First-principles data

Within GAM, the neutral Cr$_{\mathrm{Ti}}$ defect (site 1 of 2) in AgCrTiS$_{4}$ (P2, No. 3) (supercell of 28 atoms) is found to have a net spin moment of the cell of 14 μB and a largest spin moment on one atom of 3.107 μB. Within DFT-PBEsol, the F$_{\mathrm{O}}$ defect (4-fold site) in Na$_{4}$MoN$_{2}$O$_{2}$ (P$\bar{1}$, No. 2) (1 in every 8 substituted) is found to have a net spin moment of the cell of 1 μB.